First-principles data

When the aqueous cleavage of the Si-O bond of Si(OH)3-OSi(OH)3 (a cluster model of SiO2) by water (helped by NH3) (3 further explicit waters, etchant at 1 mol/L, associative path) is calculated with ωB97M-V/SMD//B3LYP-D4 (remark: this method missed its lab check), the ΔG(separated reactants → reactant complex) at 25 °C is 1.9 kJ mol⁻¹, the Gibbs energy of activation for TS1 measured from the separated reactants (Si-O formation and H transfer, 25 °C) is 48.8 kJ mol⁻¹, the G_rel of the intermediate (adduct, 25 °C, separated reactants as reference) is 37.2 kJ mol⁻¹, the Gibbs energy of the Si–O cleavage transition state (TS2) at 25 °C measured from the reactants at infinite separation is 53.9 kJ mol⁻¹ and the G(product complex) − G(separated reactants) at 25 °C is 17.7 kJ mol⁻¹.
We ran LC-ωPBE-D3(BJ)/SMD//B3LYP-D4 on the aqueous cleavage of the Si-O bond of Si(OSiH3)2(SiH3)-OSiH3 (a cluster model of silicon's native oxide) by OH⁻ (3 further explicit waters, etchant at 1 mol/L, associative path) (remark: this method missed its lab check) and found that its ΔG(separated reactants → reactant complex) at 25 °C is 43.3 kJ mol⁻¹, its ΔG of TS1 for Si-O bond formation at 25 °C with respect to the separate reactants is 51.0 kJ mol⁻¹, its G_rel of the intermediate (adduct, 25 °C, separated reactants as reference) is 9.0 kJ mol⁻¹, its Gibbs energy of the Si–O cleavage transition state (TS2) at 25 °C measured from the reactants at infinite separation is 32.7 kJ mol⁻¹ and its G(product complex) − G(separated reactants) at 25 °C is -7.2 kJ mol⁻¹.
We ran PBE0-D3(BJ)/SMD//B3LYP-D4 on the aqueous cleavage of the Si-H bond of Si(OSiH3)3-H (a cluster model of silicon's native oxide) by water (helped by H3PO4) (3 further explicit waters, etchant at 1 mol/L, associative path) (remark: this method missed its lab check) and found that its ΔG(separated reactants → reactant complex) at 25 °C is 34.2 kJ mol⁻¹, its G_rel of the intermediate (adduct, 25 °C, separated reactants as reference) is 80.6 kJ mol⁻¹, its Gibbs free energy of TS2 (Si–H cleavage and 2 H transfers) relative to the separated reactants at 25 °C is 103.7 kJ mol⁻¹ and its G(product complex) − G(separated reactants) at 25 °C is -53.9 kJ mol⁻¹.
We ran r²SCAN-D4/SMD//B3LYP-D4 on the aqueous cleavage of the Si-Si bond of SiH-Si under the dimer of a nine-atom cage cut from Si(100) and capped with H (a cluster model of silicon) by F⁻ (3 further explicit waters, etchant at 1 mol/L, direct path with no adduct) (remark: this method missed its lab check) and found that its ΔG(separated reactants → reactant complex) at 25 °C is 30.7 kJ mol⁻¹, its Gibbs free energy of the first transition state (Si-F bond formation and Si-Si bond cleavage) relative to the separated reactants at 25 °C is 101.9 kJ mol⁻¹, its G_rel of the intermediate after bond scission and attachment of a new group to the center (25 °C, reference: separated reactants) is 88.2 kJ mol⁻¹, its ΔG(separated reactants → TS2) at 25 °C (H transfer) is 106.0 kJ mol⁻¹ and its G(product complex) − G(separated reactants) at 25 °C is -16.4 kJ mol⁻¹.
When aqueous Ge-Sn scission with HF as the etching species (Ge(OH)₃-SnH₃ cluster for GeSn) (3 further explicit waters, etchant at 1 mol/L, associative path) is calculated with LC-ωPBE-D3(BJ)/SMD//B3LYP-D4 (remark: this method missed its lab check), the ΔG(separated reactants → reactant complex) at 25 °C is 21.2 kJ mol⁻¹, the ΔG of TS1 for Ge-F bond formation at 25 °C with respect to the separate reactants is 61.0 kJ mol⁻¹, the ΔG of the first intermediate (adduct) vs. separated reactants at 25 °C is 53.7 kJ mol⁻¹, the Gibbs free energy change at 25 °C from the separated reactants to the second intermediate, with the bond broken and a new group bonded to the central atom is 139.8 kJ mol⁻¹, the free energy of the H-transfer transition state TS3 relative to the isolated reactants at 25 °C is 141.7 kJ mol⁻¹ and the G(product complex) − G(separated reactants) at 25 °C is 34.2 kJ mol⁻¹.
We ran PBE0-D3(BJ)/SMD//B3LYP-D4 on Ga(OH)F(H₂O)–OGa(OH)₂(H₂O) + H₃O⁺(aq) (Ga–O acid hydrolysis, Ga₂O₃ cluster model) (3 further explicit waters, etchant at 1 mol/L, hydrolysis) (remark: this method missed its lab check; includes the metal's uptake of water; the metal may hold too few waters; forms with a further bridge, which can be much lower, were left out) and found that its ΔG(separated reactants → reactant complex) at 25 °C is -12.6 kJ mol⁻¹, its ΔG(separated reactants → TS) at 25 °C for Ga–O rupture is 21.9 kJ mol⁻¹ and its G(product complex) − G(separated reactants) at 25 °C is -12.2 kJ mol⁻¹.
When the water-induced splitting of the Si–N linkage of Si(NH₂)₂F-NHSiH₃ (a molecular model of silicon nitride) in aqueous media (no further explicit waters, etchant at 1 mol/L, associative path) is calculated with ωB97M-V/SMD//B3LYP-D4 (remark: this method missed its lab check), the ΔG(separated reactants → reactant complex) at 25 °C is 10.2 kJ mol⁻¹, the Gibbs energy of activation for TS1 measured from the separated reactants (Si-O formation and H transfer, 25 °C) is 87.3 kJ mol⁻¹, the ΔG of the first intermediate (adduct) vs. separated reactants at 25 °C is -31.0 kJ mol⁻¹, the ΔG(separated reactants → TS2) at 25 °C (H transfer) is 85.7 kJ mol⁻¹, the Gibbs energy ΔG of the 2nd intermediate (addition complex) relative to the infinitely separated reactants at 25 °C is 33.7 kJ mol⁻¹ and the ΔG‡ for Si-N bond cleavage via TS3 measured from the separated reactants at 25 °C is 38.8 kJ mol⁻¹.
We ran PBE0-D3(BJ)/SMD//B3LYP-D4 on the aqueous cleavage of the Sn-O bond of Sn(OH)3-OIn(OH)2(H2O) (a cluster model of an oxide of In, Ga, Zn or Sn, such as IGZO or ITO) by F⁻ (3 further explicit waters, etchant at 1 mol/L, a path on which the metal first binds the new group) (remark: this method missed its lab check; includes the metal's uptake of water; the metal may hold too few waters; forms with a further bridge, which can be much lower, were left out) and found that its ΔG(separated reactants → reactant complex) at 25 °C is -42.4 kJ mol⁻¹, its ΔG of TS1 for Sn-F bond formation at 25 °C with respect to the separate reactants is -20.0 kJ mol⁻¹, its Gibbs free energy of the intermediate (bond intact, new non-water ligand on the metal) relative to the separated reactants at 25 °C is -74.4 kJ mol⁻¹, its Gibbs energy of the Sn–O cleavage transition state (TS2) at 25 °C measured from the reactants at infinite separation is -37.0 kJ mol⁻¹ and its G(product complex) − G(separated reactants) at 25 °C is -44.5 kJ mol⁻¹.
We ran PBE0-D3(BJ)/SMD//B3LYP-D4 on aqueous-phase scission of the silicon–oxygen bond in Si(OH)₃-OSi(OH)F₂ (a molecular model for SiO₂) by the HF₂⁻ ion (3 further explicit waters, etchant at 1 mol/L, associative path) (remark: this method missed its lab check) and found that its ΔG(separated reactants → reactant complex) at 25 °C is -10.7 kJ mol⁻¹, its ΔG of TS1 for Si-F bond formation at 25 °C with respect to the separate reactants is 25.3 kJ mol⁻¹, its G_rel of the intermediate (adduct, 25 °C, separated reactants as reference) is 6.5 kJ mol⁻¹, its relative Gibbs energy of TS2 (Si-O cleavage and H transfer, 25 °C, separated reactants = 0) is 30.3 kJ mol⁻¹ and its G(product complex) − G(separated reactants) at 25 °C is -16.9 kJ mol⁻¹.
When the aqueous cleavage of the Si-H bond of Si(SiH3)(OH)2-H (a cluster model of silicon) by water (3 further explicit waters, in pure water, associative path) is calculated with DLPNO-CCSD(T)/CBS//B3LYP-D4 plus ωB97M-V/SMD solvation (remark: this method missed its lab check), the ΔG(separated reactants → reactant complex) at 25 °C is 12.1 kJ mol⁻¹, the G_rel of the intermediate (adduct, 25 °C, separated reactants as reference) is 100.2 kJ mol⁻¹, the ΔG_TS2 (Si-H breaking + H transfer, T = 25 °C, relative to the free reactants) is 106.2 kJ mol⁻¹ and the G(product complex) − G(separated reactants) at 25 °C is -72.0 kJ mol⁻¹.
We ran ωB97M-V/SMD//B3LYP-D4 on GeCl₃–OGeH₃ + H₃O⁺(aq) (Ge–O acid hydrolysis, GeO₂ cluster model) (3 further explicit waters, etchant at 1 mol/L, associative path) (remark: this method missed its lab check) and found that its ΔG(separated reactants → reactant complex) at 25 °C is 39.2 kJ mol⁻¹, its ΔG of TS1 for Ge-O bond formation at 25 °C with respect to the separate reactants is 60.3 kJ mol⁻¹, its ΔG of the first intermediate (adduct) vs. separated reactants at 25 °C is 59.1 kJ mol⁻¹, its Gibbs energy ΔG of the 2nd intermediate (addition complex) relative to the infinitely separated reactants at 25 °C is 65.1 kJ mol⁻¹, its ΔG(separated reactants → adduct IM3) at 25 °C is 49.9 kJ mol⁻¹ and its Gibbs free energy of the fourth transition state (Ge-O bond cleavage) relative to the separated reactants at 25 °C is 66.8 kJ mol⁻¹.
We ran PBE0-D3(BJ)/SMD//B3LYP-D4 on the SiH(SiH₃)₂-H + HO₂⁻ reaction (aqueous Si-H oxidation, cluster model of Si) (1 further explicit water, etchant at 1 mol/L, multistep oxidation) (remark: this method missed its lab check; with so few waters the separated reactants lie too high, so the etchant seems too reactive) and found that its ΔG(separated reactants → reactant complex) at 25 °C is 30.1 kJ mol⁻¹, its G_rel of the intermediate (adduct, 25 °C, separated reactants as reference) is 13.6 kJ mol⁻¹, its relative Gibbs energy of TS2 at 25 °C (forming H–O, breaking Si–H and O–O, separated reactants = 0) is 55.4 kJ mol⁻¹ and its G(product complex) − G(separated reactants) at 25 °C is -411.7 kJ mol⁻¹.
When water-induced In–N bond scission in aqueous In(OH)₂(H₂O)-NH₂ (a molecular model of InN) (3 further explicit waters, in pure water, hydrolysis) is calculated with PBE0-D3(BJ)/SMD//B3LYP-D4 (remark: this method missed its lab check; includes the metal's uptake of water; the metal may hold too few waters), the ΔG(separated reactants → reactant complex) at 25 °C is -2.1 kJ mol⁻¹, the ΔG(separated reactants → TS) at 25 °C for In–N rupture is 35.4 kJ mol⁻¹ and the G(product complex) − G(separated reactants) at 25 °C is 8.4 kJ mol⁻¹.
When the aqueous cleavage of the Si-O bond of Si(OSiH3)2F-OSiH3 (a cluster model of SiO2) by HF2⁻ with NH4⁺ (3 further explicit waters, etchant at 1 mol/L, its parts already together, associative path) is calculated with ωB97M-V/C-PCM//B3LYP-D4 (remark: this method missed its lab check), the ΔG(separated reactants → reactant complex) at 25 °C is 39.1 kJ mol⁻¹, the ΔG of TS1 for Si-F bond formation at 25 °C with respect to the separate reactants is 54.3 kJ mol⁻¹, the G_rel of the intermediate (adduct, 25 °C, separated reactants as reference) is 16.4 kJ mol⁻¹, the relative Gibbs energy of TS2 (Si-O cleavage and H transfer, 25 °C, separated reactants = 0) is 60.7 kJ mol⁻¹ and the G(product complex) − G(separated reactants) at 25 °C is 12.3 kJ mol⁻¹.
When the aqueous oxidation of the Si-Sb bond of SiH2(OH)-SbH2 (a cluster model of antimony-doped silicon) by H2O2 (3 further explicit waters, etchant at 1 mol/L, multistep oxidation) is calculated with ωB97M-V/C-PCM//B3LYP-D4 (remark: this method missed its lab check), the ΔG(separated reactants → reactant complex) at 25 °C is 28.9 kJ mol⁻¹, the ΔG of the first intermediate (adduct) vs. separated reactants at 25 °C is 79.9 kJ mol⁻¹, the Gibbs energy of the Si–Sb cleavage transition state (TS2) at 25 °C measured from the reactants at infinite separation is 72.8 kJ mol⁻¹, the Gibbs free energy change at 25 °C from the separated reactants to the second intermediate, with the bond broken and a new group bonded to the central atom is 66.3 kJ mol⁻¹, the Gibbs energy of the third transition state relative to the separated reactants (Sb-O forms, O-O breaks and H transfer, 25 °C) is 88.8 kJ/mol and the G(product complex) − G(separated reactants) at 25 °C is -399.6 kJ mol⁻¹.
When the aqueous cleavage of the Si-O bond of SiH(OH)2-OSiH3 (a cluster model of hydrogen silsesquioxane) by water (3 further explicit waters, in pure water, associative path) is calculated with PBE0-D3(BJ)/SMD//B3LYP-D4 (remark: this method missed its lab check), the ΔG(separated reactants → reactant complex) at 25 °C is 7.6 kJ mol⁻¹, the G_rel of the intermediate (adduct, 25 °C, separated reactants as reference) is 75.4 kJ mol⁻¹ and the G(product complex) − G(separated reactants) at 25 °C is 17.8 kJ mol⁻¹.